First-principles data

r²SCAN+rVV10 gives the (100) surface of Cs₃SbS₄·H₂O (space group P2₁/c, monoclinic) (top layer S, then Cs, from the bulk band edges) an ionization potential of 5.4 eV.

DFT-r2SCAN predicts that the (105) surface of Ca₄MgS₅ (space group Immm, orthorhombic) (top layer Ca₄MgS₅, then Ca₄MgS₅, from the bulk band edges) has an ionization potential of 5.1 eV.

r²SCAN+U gives the (0001) surface of RbW₃Cl₉ (space group P3̄, trigonal) (top layer Rb, then 6 Cl, from the bulk band edges) an ionization potential of 6.4 eV.

DFT-r2SCAN predicts that the (001) surface of BaRe2O8·H2O (space group P-1) (ending in half a plane of H over half a plane of O, half a plane of H and O, from the bulk band edges) has an ionization potential of 7.9 eV.

DFT-r2SCAN gives the (001) surface of barium monouranate (BaUO₄) (space group Pbcm, orthorhombic) (top layer BaO, then O, from the bulk band edges) an ionization potential of 4.3 eV.

DFT-HSE06 gives the (100) surface of Cd(NH₃)₂B₆O₁₀N₂H₆ (space group Fdd2, orthorhombic) (top layer O (out of CdN₂O₂), then B (out of NH₃BO), O, B, half a layer of H, half a layer of O, half a layer of H, NH₃O (out of NH₃BO), HB, CdN₂O (out of CdN₂O₂) and HB, from the bulk band edges) an ionization potential of 8.3 eV.

r²SCAN+U predicts that the (110) surface of monoclinic nickel tungsten oxide (top layer O, then O, from the bulk band edges) has an ionization potential of 8.5 eV.

DFT-r2SCAN predicts that the (100) surface of BaSi₂O₂N₂ (space group Pbcn, orthorhombic) (top layer half a layer of Ba, then O, from the bulk band edges) has an ionization potential of 2.6 eV.

DFT-HSE06 predicts that the (110) surface of chalcopyrite MgSnP₂ (top layer MgSnP₂, then MgSnP₂, from the bulk band edges) has an ionization potential of 5.8 eV.

DFT-HSE06 gives the (001) surface of As2S3O12 (space group P21/c) (ending in O over 2 O, from the bulk band edges) an ionization potential of 9.8 eV.

DFT-r2SCAN predicts that the (100) surface of perovskite calcium metaplumbate (top layer 2 O, then CaO, from the bulk band edges) has an ionization potential of 6.8 eV.

r²SCAN+rVV10 gives the (011) surface of C16H12NiO12 (space group P-1) (ending in O over H and CH, from the bulk band edges) an ionization potential of 6.5 eV.

DFT-r2SCAN predicts that the (112̄2) surface of CaSiTeO₆ (space group P312, trigonal) (top layer O, then O, from the bulk band edges) has an ionization potential of 8.1 eV.

r²SCAN+rVV10 gives the (001) surface of TeSeO (space group P2₁/m, monoclinic) (top layer Se, then Te, from the bulk band edges) an ionization potential of 6.0 eV.

DFT-r2SCAN gives the (100) surface of plutonium(III) oxyfluoride (PuOF) (space group P4/nmm, tetragonal) (top layer PuOF, then PuOF, from the bulk band edges) an ionization potential of 2.4 eV.

r²SCAN+U predicts that the (001) surface of SrAg₂NiF₆ (space group P2₁/c, monoclinic) (top layer F, then 2 Ag, from the bulk band edges) has an ionization potential of 6.5 eV.